At the HSE level, Ba2 O6 Sb1 Tb1 (space group Fm3̄m) shows a net magnetization of 0.60 Bohr magnetons per atom.
According to r²SCAN, the (010) surface of MnGa2O4 (space group C2/m) (7.5 Å film) (remark: not the ground state) has a net magnetization of 0.71 Bohr magnetons per atom.
According to r2SCAN+rVV10, the Cu1 Fe1 Hf2(110) surface (space group Fm3̄m) (t_film = 6.7 Å) has a net magnetization of 0.07 Bohr magnetons per atom.
At the HSE level, a thin (112̄0)-oriented layer of Fe2 La1 Si1 (~8 Å thick, indexed on the ordered crystal's axes, outermost Fe replaced by Mn) shows a net magnetization of 1.46 Bohr magnetons per atom.
According to PBEsol+SOC, the (10-10) surface of FeIrGa (space group P-62m) (4.1 Å film) has a net magnetization of 1.04 Bohr magnetons per atom.
At the HSE level, Fe2 Ir2 O7 (space group Fd3̄m) (remark: not the ground state; doubtful) shows a net magnetization of 0.73 Bohr magnetons per atom.
According to BEEF-vdW, the Co1 Ni2 Ru3(010) surface (space group Cm) (t_film = 7.8 Å) has a net magnetization of 0.32 Bohr magnetons per atom.
According to HSE, the L12-ordered CrPt₃(311) surface (t_film = 7.0 Å) has a net magnetization of 0.86 Bohr magnetons per atom.
According to r2SCAN+D3(BJ), the Al1 Cu3 Ti2(101̄0) surface (space group P6₃/mmc) (t_film = 12.8 Å) has a net magnetization of 0.50 Bohr magnetons per atom.
At the GGA-PBEsol level, the Ge2 La1 Mn3(101̄0) surface (space group P6₃/mmc) (t_film = 10.5 Å) (remark: doubtful) shows a net magnetization of 0.83 Bohr magnetons per atom.
According to PBEsol+SOC, the Mn1 Rh2 Ti1(110) surface (space group P4/mmm) (t_film = 6.5 Å) has a net magnetization of 1.03 Bohr magnetons per atom.
At the r²SCAN level, the (10-10) surface of Fe6Co5Ni (space group P-3m1) (6.9 Å film) shows a net magnetization of 2.35 Bohr magnetons per atom.